{"formula": "Al6BAs7", "sg": "#160", "case": "under biaxial strain of +0.75% in the (0001) plane", "xc": "r2SCAN", "effective mass of electrons [m_e]": 0.11}